Calculated properties

formula & space group & case & functional & remark & result \\
\hline
SrNiGeZn2 & Cmcm & - & DFT-LDA & - & V/N 18 Å^3/atom \\
FeO3Sb & Pm & - & HSEsol & not the ground state & V/N 13 Å^3/atom \\
V-Pt compound VPt2 & Cmcm & - & DFT (PBEsol) & - & ρ(300 K) 35 micro-ohm cm \\
BaCuSn & P4/nmm & on the lattice of CaCuSn & DFT (PBEsol) & doubtful & electronic DOS in a window of about ±0.2 eV centered on the Fermi energy 0.489 states/eV per atom \\
cesium rubidium sodium sulfide (CsRbNa2S2) & P4mm & - & DFT (PBEsol) & - & formation energy from the elements -1.1 eV per atom \\
CaO2S2Sr3 & P4/mmm & - & SG4 & - & bulk modulus K 65 GPa \\
Mg5S3Se2 & Cm & - & DFT (PBEsol) & - & highest Gamma-point phonon wavenumber of the calculated cell 359.0 cm^-1 \\
rutile O2W & - & - & r2SCAN meta-GGA & - & electronic DOS in a window of about ±0.4 eV centered on the Fermi energy 0.270 states/eV per atom; highest Gamma-point phonon wavenumber of the calculated cell 727.0 cm^-1 \\
Ge4PbSi & P3m1 & - & r2SCAN meta-GGA & - & density 5.801 g/cm³; mean nearest-neighbour (NN) spacing 2.477 Å; unit cell dimension a 4.122 Å; lattice parameter c 10.23 Å; Pb-site bond length averaged over the 4 nearest neighbours 2.655 Å \\
NiAs-type IrSb & - & - & r2SCAN meta-GGA & - & electronic DOS in a window of about ±0.2 eV centered on the Fermi energy 0.440 states/eV per atom; ⟨vF⟩ 8.320 10⁵ m/s; Voigt–Reuss–Hill shear modulus 68.79 GPa; Young's modulus (Voigt–Reuss–Hill average) 182.9 GPa; second-order elastic constant C11 250.6 GPa; second-order elastic constant C12 153.8 GPa \\
zirconium titanium nitride (Zr3TiN) & Pm-3m & - & HSEsol+SOC & - & electronic DOS in a window of about ±0.2 eV centered on the Fermi energy 0.769 states/eV per atom; Voigt–Reuss–Hill shear modulus 93.22 GPa; Young's modulus (Voigt–Reuss–Hill average) 233.3 GPa; second-order elastic constant C11 266.5 GPa; second-order elastic constant C12 101.1 GPa; second-order elastic constant C44 101.0 GPa \\
CuHfHgNaSSe3 & P1 & - & DFT (PBEsol) & - & polycrystalline transverse sound velocity 1.264 km/s; Debye temperature ΘD from the average sound velocity 144.3 K \\